Computed values

compound  space group  system  theory  remark  result
[Ce(C4H4O6)(OH)(H2O)4]+ (solvent: water)  -  dodecahedral, singlet, ligand bound by 1 alcohol OH and 2 carboxyl O, protonated at alcohol O and coordinated alcohol O; ligand, in any protonation state: L-tartrate  B3LYP-D4/C-PCM with no outer waters  -  shortest bond length from Ce to the ligand's carboxyl O 2.282 Å; longest bond length from Ce to the ligand's carboxyl O 2.339 Å; bond length from Ce to the ligand's alcohol OH 2.594 Å; bond length from Ce to hydroxide 2.074 Å; shortest bond length from Ce to water 2.507 Å; longest bond length from Ce to water 2.547 Å
Ru(0001), with a quarter layer of O in hcp hollows (2×2)  -  N atom (bonded to O and Co) of intact adsorbed Co(CO)3(NO), coverage 0.99 per nm²  RPBE ΔSCF on r2SCAN+rVV10 geometries  its lab check passed, but had no case like this  core-level N 1s binding energy (from the Fermi level, calibrated to one measured line) 400.23 eV
Ge3N4  P63/m  β-Si3N4-type structure, in shear on (0001) along [-12-10], other stresses relaxed  DFT (r2SCAN)  -  stiffness of the softest long-wavelength acoustic wave (at 24.5% shear strain) 14.6 GPa
CH3CH2CH3* → CH3CH2CH2* + H* on Pt(111)  -  -  optB88-vdW//rev-vdW-DF2  the same calculation in rev-vdW-DF2 missed its lab check  activation barrier from the adsorbed reactant 0.76 eV; energy of the transition state relative to the gas-phase reactant 0.25 eV
zinc-blende indium monoarsenide  #216  point defect Co_In, q = -1, S = 3/2, without phonon–carrier scattering, n_def = 1×10²⁰ cm⁻³  r2SCAN + T-matrix and Boltzmann transport  this method missed its lab check on dopants that give free carriers; the defect's scattering is probably a little low; leaves out scattering by the defect's spin or reorientation; the host's gap nearly or wholly closes in this functional  mean phonon-defect scattering rate (0.5 THz) 0.045 ns⁻¹; mean phonon-defect scattering rate (1 THz) 1.3 ns⁻¹; mean phonon-defect scattering rate (1.5 THz) 17 ns⁻¹; mean phonon-defect scattering rate (2 THz) 59 ns⁻¹
fluorinated α-Al2O3(0001), with 15.3 F per nm²  -  reaction Al(PEt3)2* + 3 F* → Al vacancy + AlF3(PEt3)2(g) at a top Al atom (originally bonded to 3 O and 3 F), 1.37 nm² cell  rev-vdW-DF2//r2SCAN+rVV10  not checked against measurements; a state may be metastable  desorption energy of the etch product 2.31 eV
bare (110)-oriented Mo  -  band of the bend of NH bonded to C and two Mo (the 2nd highest in wavenumber of 3 such; one mode per cell) at the reacting site after the step aniline → NHPh* + H* (aniline dissociates at a bond to H), 1.1 nm² surface cell  r2SCAN+rVV10  the product may have lower forms  share of the named motion in the band 32 %
amorphous Ga-Zn oxide (Ga:Zn = 2:1)  -  O atom (bonded to 2 Ga and 2 Zn; 3.69 Å from the defect) at an O vacancy (charge 0; the missing O was bonded to 3 Ga; nearest metals Ga at 1.4 Å, Ga at 1.6 Å, Ga at 2.0 Å, Zn at 3.4 Å and Ga at 3.5 Å)  LAK on r2SCAN geometries  such values missed their lab check; a learned potential made the glass  quadrupole coupling C_Q of ¹⁷O -3.88 MHz
AlN(0001) with three OH and one H2O per four outermost Al atoms, one on each  -  reacted acetic acid (split into C2H3O2 (on Al) and H (on O)), at a coverage of 1.00/nm²  r2SCAN on r2SCAN+rVV10 geometries  the slab has an unscreened polarization field; the surface is metastable, as it has a lower form; other products may be lower  shift of the vacuum level by the adsorbate (relative to the adsorbate-free surface) 0.24 eV
Nb(CH3)3Cl2···CH3OH precursor complex on the gas-phase protolysis pathway to Nb(CH3O)(CH3)3Cl + HCl  -  spin-zero state  ωB97X-D3(BJ)  -  H-Cl distance (bond that the reaction forms) 2.36 Å; H-Cl Mayer bond order (bond that the reaction forms) 0.05
Si4O5N2 on (001) silicon  -  Si dangling bond (backed by three Si, a centre of the Pb family) with added NH2 near the interface, 0.9 Å deep in Si, measured from interface 1  DFT (r2SCAN)  one site in one model; shallow levels aren't counted; a lower structure may be missing  stable charge across the gap of Si 0.00 e
Al(CH3)2Cl* + RuCl4* → Al(CH3)2Cl2* + RuCl3* on RuAl(110) (Al/Ru termination)  -  -  harmonic transition-state theory on optB88-vdW//rev-vdW-DF2  the same calculation in rev-vdW-DF2 missed its lab check on barriers; a bond is so stretched that an adsorbate may be little more than its pieces; close to its periodic image, so may depend on the cell's size; only an estimate, as no saddle converged; further bonds break past the saddle  log10 of the backward rate constant in s⁻¹ (300 °C, per site at unit coverages) 5.5
transition structure for formation of SiBr3CH3 and In(CH3)2Br via gas-phase ligand exchange of SiBr4 with In(CH3)3  -  reaction path with spin multiplicity 1  ωB97X-D3(BJ)  -  In-Br distance (forming bond) 2.74 Å; In-Br Mayer bond order (forming bond) 0.31
the reaction HN(CH3)2* → N(CH3)2* + H* on Al-terminated Ni2Al3(10-11)  -  -  RPBE//rev-vdW-DF2  not checked against measurements  reaction energy (each species adsorbed separately) -0.59 eV
the gas-phase dissociation YH(NEtMe)2 → Y(NEtMe)2 + H  -  -  ωB97M-V//ωB97X-D3(BJ)  not checked against measurements  bond dissociation energy at 0 K 3.17 eV
columbium carbide  #225  vacancy-mediated migration of cadmium, substitutional on the C site, paired with a C vacancy, chemical potentials limited by the elemental phases or spontaneous vacancy formation, competing compounds neglected  DFT (r2SCAN)  this method missed its lab check; diffusion in real samples may be far faster  activation energy of diffusion with equilibrium vacancies (Nb-rich) 2.97 eV; activation energy of diffusion with equilibrium vacancies (C-rich) 3.03 eV